| formula | symmetry | system | method | remark | result |
|---|---|---|---|---|---|
| an adlayer of C2H5 on Ru(10-11) | - | 0.93 nm² cell | RPBE//rev-vdW-DF2 | - | mean reaction energy per adsorbate for forming the adlayer from CH4(g) and H2(g), at 7.6 nm⁻² 2.15 eV; mean reaction energy per adsorbate for forming the adlayer from CH4(g) and H2(g), at 8.6 nm⁻² 2.44 eV; mean reaction energy per adsorbate for forming the adlayer from CH4(g) and H2(g), at 9.7 nm⁻² 2.77 eV |
| rutile TiO2 with 1 Sc for Ti and 1 interstitial H in 8 formula units | - | lowest arrangement found, stress-free, space group P1, the ideal rutile cell's axes a ≤ b | GGA-PBEsol | the same calculation in r2SCAN+rVV10 missed its lab check; undoped rutile TiO2 comes out much too soft | a-axis soft-mode frequency 71 1/cm; b-axis soft-mode frequency 166 1/cm; frequency of the c-polarised soft phonon 97 1/cm; relative weight of the soft mode in the phonon part of the permittivity (E ∥ a) 0.20; Δε_soft/ε_ion along b 0.47; soft-mode fraction of the ionic dielectric constant along c 0.14 |
| Cl-loss channel forming MoH2Cl⁻ in DEA to gaseous MoH2Cl2 | - | - | PBE0-D3(BJ)//ωB97X-D3(BJ) | not checked against measurements | thermochemical threshold E_th(0 K) 2.03 eV |
| amorphous Si3N4 with 4.3 NH2 and 4.3 NH per nm² | - | C atom (in C5HF6O2, which has no bond to the surface; bonded to 3 F and C; one of 2 alike) of reacted hexafluoroacetylacetone (enol) (split into C5HF6O2 (with no bond to the surface) and H (on N)), coverage 0.86 per nm² | r2SCAN ΔSCF on r2SCAN+rVV10 geometries | not checked against measurements; one small patch, and a learned potential made the glass; the surface is metastable, as it has a lower form; other products may be lower | C 1s core-level shift with respect to the C atom of gaseous hexafluoroacetylacetone that is bonded to 3 F and C and lies 1.32, 1.34, 1.35 and 1.54 Å from its heavy neighbours -2.67 eV; initial-state part of the C 1s shift (relative to C bonded to 3 F and C in gaseous Hhfac, 1.32, 1.34, 1.35 and 1.54 Å from its heavy neighbours) -1.68 eV; final-state (screening) part of the C 1s shift (relative to C bonded to 3 F and C in gaseous Hhfac, 1.32, 1.34, 1.35 and 1.54 Å from its heavy neighbours) -0.99 eV |
| Ruddlesden-Popper-type Ca3Ti2O7 | - | (001) film at 0% biaxial strain, space group Cmc21, the ideal Ruddlesden-Popper cell's axes a ≤ b, single domain at 0 K and fixed strain | LDA | the same calculation in r2SCAN+rVV10 missed its lab check; the cell is polar, so this may be a frozen ferroelectric's response | orientationally averaged static dielectric constant 61.3; out-of-plane static dielectric constant 24.7; zero-frequency relative permittivity along a 79.6; ε_b(0) 79.6; total (ionic + electronic) dielectric constant in the c direction 24.7 |
| amorphous Al2O3 with 7.2 OH/nm² | - | HfCl4 adsorbed on a full inhibitor layer of acetic acid (bound by AcOH + OH* → C2H3O2* + H2O; 5.4 per nm²), supercell area of 1.11 nm² | transition-state theory on rev-vdW-DF2//r2SCAN+rVV10 | not checked against measurements; one patch of a glass that a learned potential made; the reference layer relaxed to a lower form; the slab has a lower form; with estimated vibrations | Arrhenius activation energy of molecular desorption at 250 °C 1.41 eV; log10 of the first-order rate constant for molecular desorption in s⁻¹ at 150 °C 1.9; log10 of the first-order rate constant for molecular desorption in s⁻¹ at 250 °C 5.1; log10 of the first-order rate constant for molecular desorption in s⁻¹ at 350 °C 7.3 |
| interstitial O in amorphous In-Ga oxide (In:Ga = 3:1) | - | at a site where it rests at charge 0 as a peroxide ion, with O bonded to In at 2.11 Å, In at 2.13 Å, and O bonded to In at 2.12 Å, Ga at 2.14 Å | r²SCAN | a learned potential made the glass; not checked against measurements, and a related check on crystals missed; one site in one model; includes a lasting rearrangement of the glass | (0/2-) transition level above the valence band 0.66 eV |
| Os | P63/mmc | vacancy-mediated Si diffusion, occupying the Os lattice site, associated with a missing Os atom | RPBE on r2SCAN geometries | not checked against measurements | migration energy in the (001) plane 2.41 eV; upper bound on the 3D migration barrier 2.45 eV; energy of the highest solute–vacancy exchange transition state above the lowest-energy solute–vacancy pair 0.37 eV; solute–vacancy binding energy (positive = attractive) 0.49 eV |
| Σ3(55-4)/(-1-18)[1-10] asymmetric tilt boundary of body-centered cubic tungsten | - | - | RPBE | not checked against measurements | interfacial work of separation 5.73 J/m^2 |
| AlN (aluminum nitride) | - | Si in an interstitial position, direction-averaged, q = +2, n_def = 1e20 cm⁻³, carrier-phonon scattering not included | r2SCAN + T-matrix and Boltzmann transport | this method missed its lab check on dopants that give free carriers; the defect's scattering is probably a little low; rough, as a distortion around the defect is nearly unstable | lattice thermal conductivity at 300 K with defect scattering from force-constant changes only (defect mass neglected) 121 W/mK |
| amorphous In-Zn mixed oxide with a molar In-to-Zn ratio of 1:3 | - | O atom (bonded to 1 In and 3 Zn; 3.49 Å from the defect) at interstitial H (charge -1; as a hydroxyl; nearest metals Zn at 2.3 Å, Zn at 2.4 Å, Zn at 2.5 Å, Zn at 2.7 Å and Zn at 2.9 Å) | r²SCAN | such values missed their lab check; a learned potential made the glass; it may ionize in a larger cell; metals trap two of the electrons, and in HSE06 such forms are almost never as stable as charge +1; includes a lasting rearrangement of the glass | ¹⁷O C_Q 2.43 MHz; η (EFG) 0.66 |
| clean C54-TiSi2(001) | - | reaction MoCl5 → MoCl4* + Cl* at a full inhibitor layer of pyridine (bound by pyridine → C5H4N* + H*; 3.8 per nm²), less one molecule per cell,, supercell area of 1.57 nm² | r2SCAN+rVV10 | the inhibitors move aside, over an unknown barrier; the slab has a lower form | QTAIM charge of the reacting Mo atom at the transition state 1.41 e; QTAIM charge of the reacting Cl atom at the transition state -0.63 e |
| Ti at the (210)[001] Σ5 STGB of bcc Mo | - | substitutional at Mo site, 1.13 solute atoms/nm² | LAK + Landauer transport | the same calculation in r2SCAN missed its lab check on pure metals' clean boundaries; the solute hardly binds there; the solute's site lies off the boundary plane; may not be converged | increase in resistance-area product over the clean boundary 0.038 fΩ m²; RA product 1.03 fΩ m²; mean electron reflection probability 54.6 %; area-normalized Landauer conductance 0.5302 ×10¹⁵ S/m² |
| GaP (gallium phosphide) | F-43m | stretched along [111], otherwise unconstrained | r²SCAN | - | [1-10] lateral strain at a longitudinal tensile strain of 15% -1.4 %; [1-10] lateral strain at a longitudinal tensile strain of 17.5% -1.3 % |
| amorphous indium gallium zinc oxide with an atomic ratio of In:Ga:Zn = 1:1:4 | - | H atom (neighbours Zn at 1.66 Å (which has 3 O), Zn at 1.83 Å (4 O); nearest O at 2.44 and 2.64 Å) at interstitial H (charge -1; as H on metal; nearest metals Zn at 1.7 Å, Zn at 1.8 Å, Zn at 2.4 Å, Zn at 2.6 Å and Zn at 2.6 Å) | r²SCAN | such values missed their lab check, which had only other elements; a learned potential made the glass; usually not the lowest form at this charge; the sign means little, as η is near 1 | C_Q (e²qQ/h) of ²H 0.033 MHz; η (EFG) 0.90 |
| bare NiAl(110) | - | Cl atom (bonded to Al and Ni of the surface) of reacted WCl6 (split into Cl4W (on Al and Ni) and 2 × Cl (on Al and Ni)), coverage 1.08 per nm² | RPBE ΔSCF on r2SCAN+rVV10 geometries | its lab check passed, but had no case like this; other products may be lower | Cl 2p3/2 binding energy (referenced to the Fermi level, calibrated to one measured line) 198.64 eV |